{"compound": "gallium arsenide (GaAs)", "system": "V_As–N_As complex, charge -1, C1 symmetry, local vibrational mode: the 3rd highest of 3", "method": "HSE06 at r2SCAN's lattice", "harmonic wavenumber (64-site cell, one k-point) [cm-1]": 424}
{"compound": "reaction Si(CH3)(N(C(CH3)(NCH3))(CH3))* → SiN(C(CH3)(NCH3))(CH3)* + CH3* on Ru(0001)", "method": "rev-vdW-DF2", "remark": "not checked against measurements", "reaction energy (each species adsorbed separately) [eV]": 0.28}
{"compound": "Cu2O(100) surface bearing 5.6 bridging OH groups per nm², representing the native oxide of copper", "system": "dicarbonyl(cyclopentadienyl)(ethyl)ruthenium adsorbed, lateral cell area 1.43 nm², under 10 Pa of gas", "method": "transition-state theory on optB88-vdW//r2SCAN+rVV10", "remark": "not checked against measurements", "log10 of the equilibrium fractional coverage by the intact molecule, ignoring reactions (250 °C)": -6.4}
{"compound": "low-density amorphous structure of InGaZnO4 at 5.53 grams per cubic centimetre", "system": "O atom (neighbours Ga at 1.84 Å (which has 4 O), Zn at 1.98 Å (4 O), In at 2.17 Å (5 O), Ga at 2.27 Å (5 O)), defect-free quenched configuration #1, spectral broadening 1 eV, measured ZnO peak used as the energy calibration standard", "method": "LAK with a full core hole on r2SCAN geometries", "remark": "such values missed their lab check; a learned potential made the glass", "onset of the O K-edge absorption (where the cross-section reaches 0.25 Mb) [eV]": 532.14, "centroid of the O K-edge absorption (over 528 to 548 eV) [eV]": 538.96, "peak energy of the O K-edge absorption (1st of 3 peaks) [eV]": 533.6, "peak energy of the O K-edge absorption (2nd of 3 peaks) [eV]": 538.9, "peak energy of the O K-edge absorption (3rd of 3 peaks) [eV]": 542.7}
{"compound": "a free-standing (001) film of 6 cation layers cut from polar orthorhombic (Pca21) HfO2", "system": "polar axis c, with 1 × (O²⁻ added on the positive face and O²⁻ taken off on the negative face) per 26 Å² cell, faces named by its polarization as cut", "method": "r2SCAN+rVV10", "remark": "not checked against measurements; the film left that phase as it relaxed, and what it became depends on the search", "excess energy per surface area (mean of both faces, relative to the crystal) [J/m²]": 1.891, "energy relative to the bulk monoclinic (P21/c) phase [meV per cation]": 560.1, "vacuum level at the polarization's positive face minus that at its negative face [eV]": 0.00}
{"compound": "single Ru atom on freestanding monolayer h-BN with one N vacancy", "method": "RPBE on r2SCAN+rVV10 geometries", "remark": "not checked against measurements; leaving the opening costs more", "barrier to pass through the sheet from where it lands (from above) [eV]": 4.09, "barrier to pass through the sheet from where it lands (from below) [eV]": 4.09}
{"compound": "dissociation of adsorbed MoOF into adsorbed MoF and O on Mo(321)", "method": "harmonic transition-state theory on r2SCAN+rVV10//rev-vdW-DF2", "remark": "the same calculation in rev-vdW-DF2 missed its lab check on barriers", "log10 of the forward rate constant in s⁻¹ (200 °C)": 6.8, "log10 of the forward rate constant in s⁻¹ (300 °C)": 8.0, "log10 of the forward rate constant in s⁻¹ (400 °C)": 8.9, "log10 of the backward rate constant in s⁻¹ (300 °C, per site at unit coverages)": 6.7}
{"compound": "strontium titanium oxide (SrTiO3)", "space_group": "Pm-3m, #221", "system": "cubic perovskite phase, pure shear stress on the (110) plane in the [001] direction", "method": "r²SCAN", "remark": "in r2SCAN the structure is unstable, or nearly so, even before it's strained", "strain energy (at 1.4% shear strain) [meV/atom]": 0.9, "strain energy (at 3.5% shear strain) [meV/atom]": 5.6, "strain energy (at 7% shear strain) [meV/atom]": 22.3, "strain energy (at 10.5% shear strain) [meV/atom]": 50.3, "strain energy (at 14% shear strain) [meV/atom]": 89.4, "strain energy (at 17.5% shear strain) [meV/atom]": 139.7}
{"compound": "Si-H scission by H2O (aq., Si(GeH3)(SiH3)(OH)-H cluster for SiGe)", "system": "microsolvated by 3 additional waters, in pure water, direct adduct-free channel", "method": "ωB97M-V/SMD//B3LYP-D4", "remark": "this method missed its lab check", "gas-phase electronic part of the Gibbs energy barrier at 25 °C [kJ/mol]": 99.8, "continuum solvation part of the Gibbs energy barrier at 25 °C [kJ/mol]": -28.5, "zero-point part of the Gibbs energy barrier at 25 °C [kJ/mol]": -6.8, "thermal enthalpy part of the Gibbs energy barrier at 25 °C [kJ/mol]": -1.0, "entropic (-TΔS) part of the Gibbs energy barrier at 25 °C [kJ/mol]": 44.8}
{"compound": "yttrium germanide (Y3Ge4)", "space_group": "Cmcm, #63", "system": "crystal structure from r²SCAN, cell edges a, b, c in order of increasing length", "method": "r²SCAN", "ballistic conductance per area (across the (001) plane) [×10¹⁵ S/m²]": 0.277, "ballistic conductance per area (across the (100) plane) [×10¹⁵ S/m²]": 0.287, "ballistic conductance per area (across the (010) plane) [×10¹⁵ S/m²]": 0.222, "ballistic conductance per area (across the (110) plane) [×10¹⁵ S/m²]": 0.281, "ballistic conductance per area (across the (101) plane) [×10¹⁵ S/m²]": 0.286, "ballistic conductance per area (across the (011) plane) [×10¹⁵ S/m²]": 0.231}
{"compound": "unsupported (001) nanosheet comprising 6 cationic layers of orthorhombic Pca21-ZrO2", "system": "polar axis: c, cell area: 27 Å², H2O uptake: 2 per face per cell, face labels: as-cut polarization", "method": "PBEsol on r2SCAN+rVV10 geometries", "remark": "not checked against measurements; the film left that phase as it relaxed, and what it became depends on the search; sensitive to the arrangement of H", "vacuum level at the polarization's positive face minus that at its negative face [eV]": -0.34}
{"compound": "ZnSe", "space_group": "F-43m", "system": "coherent twin boundary on (111), a rotation twin, under 3% tensile strain along the plane's normal, counting the work against that constant stress, repeated every 34 Å", "method": "TASK on r2SCAN geometries", "remark": "not checked against measurements; a shift away from the gap comes only from the repetition", "computed band gap narrowing [eV]": -0.004, "valence band edge relative to the perfect crystal's [eV]": 0.003, "conduction band edge relative to the perfect crystal's [eV]": 0.006}
{"compound": "gas-phase dissociative electron attachment e⁻ + InMeF → InF⁻ + CH3", "method": "ωB97M-V//ωB97X-D3(BJ)", "remark": "not checked against measurements", "thermochemical threshold energy at 0 K [eV]": 0.32}
{"compound": "clean Si(001)-(2×1) with one Sb atom in the nearest equivalent top-layer site not bonded to the reaction site", "system": "reaction GeH4(g) → GeH3* + H* (dissociative adsorption) at the two atoms of one dimer (bare Si and bare Si), lateral cell area of 2.36 nm²", "method": "r2SCAN+rVV10", "remark": "not checked against measurements", "adsorption energy before reaction (negative if bound) [eV]": -0.41, "reaction energy (from the separated reactants to the product) [eV]": -2.46}
{"compound": "F atom elimination from Mo(SiH3)F5 upon gas-phase electron capture to leave the Mo(SiH3)F4⁻ anion", "method": "ωB97M-V//ωB97X-D3(BJ)", "remark": "not checked against measurements", "thermochemical threshold energy at 0 K [eV]": 0.16}
{"compound": "Ir(111)-(2×2)-O (θ = 1/4, fcc sites)", "system": "C atom (in C2H5; bonded to 3 H and C) of reacted ZnEt2 (split into C2H5Zn (on Ir) and C2H5 (on Ir)), surface concentration Γ = 0.98 nm⁻²", "method": "PBEsol ΔSCF on r2SCAN+rVV10 geometries", "remark": "not checked against measurements; other products may be lower", "core-level C 1s binding-energy shift (relative to C bonded to 3 H and C in gaseous ZnEt2, after adding the adsorbate-free surface's work function) [eV]": -1.30}